orthorhombic CdO₄Se (Cmcm); PBE; computed E_gap 1.79 eV
orthorhombic Mo₃Se₈V (Pmm2), +3% shear strain between [001] and [010]; optB88-vdW; computed E_gap 0.00 eV
cubic O₃PbTi, started as Pm-3m; HSE06; computed E_gap 2.68 eV
trigonal InO₄P (P3₁21), +1.5% shear strain between [1-100] and [11-20]; r2SCAN; computed E_gap 3.82 eV [experiment: unstrained InO4P (orthorhombic, Cmcm): band gap 4.5 eV]
orthorhombic Ge₂Ni₂Pt₃Si₃ (Cmmm), at 16 GPa; r²SCAN+rVV10; computed E_gap 0.00 eV
orthorhombic Hf₃O₈Zr (Cmmm); optB88-vdW; computed E_gap 3.52 eV
orthorhombic AlAs₂In₂Sb (Imm2), -1% uniaxial strain along [001]; PBE0@PBE; computed E_gap 1.37 eV
monoclinic InN₈Sc₇ (C2/m), +0.75% uniaxial strain along [010]; LDA; computed E_gap 0.36 eV
rhombohedral Ba₃O₆W (R-3), -0.8% biaxial strain in the (0001) plane; MS2; computed E_gap 3.25 eV
trigonal Mo₂SeTe₃ (P3m1), +2.4% biaxial strain in the (0001) plane; GW (G₀W₀@PBEsol); computed E_gap 0.65 eV
zinc-blende SZn, +1% biaxial strain in the (001) plane; GW (G₀W₀@LDA); computed E_gap 3.30 eV [experiment: unstrained SZn (β, F-43m): band gap 3.6 eV (0 K)]
orthorhombic Ge₂N₂O (Cmc2₁); PBEsol; computed E_gap 2.80 eV